Computed values

interstitial O in amorphous InGaZnO4 of low density (4.75 g/cm³), at a site where it rests at charge 0 as a peroxide ion, with O bonded to Ga at 1.86 Å, and O bonded to Zn at 1.97 Å, In at 2.14 Å, Fermi level at the conduction band minimum, against ½O2 by r²SCAN (remark: a learned potential made the glass; not checked against measurements, and a related check on crystals missed; a single hole may be bound too weakly; one site in one model) => energy of formation for charge state -1 0.02 eV
Mo2N(001) slab (β phase, Mo/N termination) with Mo(HI)N adsorbed by r²SCAN+rVV10//rev-vdW-DF2 (remark: the same calculation in rev-vdW-DF2 missed its lab check) => formation energy w.r.t. Mo(s) + HI(g) + NH3(g) + H2(g) 0.35 eV